With r²SCAN on r²SCAN+rVV10 geometries, we obtain for a surface O atom (bonded to H and 2 Hf; 0.2 Å below the adsorbate-free surface's top heavy atom) beside reacted NF3 (split into NO (with O from the slab, on O) and 3 × F (on Hf)) on surface-hydroxylated m-HfO2(001) (7.6 OH_br/nm²) (adsorption density 0.95 nm⁻²) (remark: other products may be lower) a ground-state QTAIM charge of O of -1.34 e and a Bader charge of O with the core hole (hole charge included) of -0.83 e. With r2SCAN, we obtain for the N–Ta complex (NO–TaZr) in monoclinic ZrO2 (charge state 0, at the O site coordinated by 4 Zr at 2.15–2.27 Å) a Bader effective charge of an individual O atom at a distance of 3.1 Å from the defect center of -1.29 e, a Bader effective charge of an individual O atom at a distance of 3.2 Å from the defect center of -1.29 e, an O Bader charge averaged over 2 atoms located 3.4 Å from the center of the defect of -1.30 e, a Bader effective charge of an individual O atom at a distance of 3.5 Å from the defect center of -1.36 e, a Bader effective charge of an individual O atom at a distance of 3.7 Å from the defect center of -1.36 e and a Bader effective charge of an individual Zr atom at a distance of 4.6 Å from the defect center of 2.66 e. With r²SCAN on r²SCAN+rVV10 geometries, we obtain for an O atom (bonded to C and Ta; accepting an H bond from O; one of 5 alike) of intact adsorbed Ta(OMe)5 on α-cristobalite SiO2(101) with 4.9 single silanols per nm² (coverage 0.61 per nm²) a ground-state QTAIM charge of O of -1.19 e, a Bader charge of O with the core hole (hole charge included) of -0.70 e, a Bader electron gain ΔN of the adsorbate in response to core ionization (overestimates the transferred charge) of 0.10 and an initial-state O 1s CLS range over like atoms (max − min) of 0.45 eV.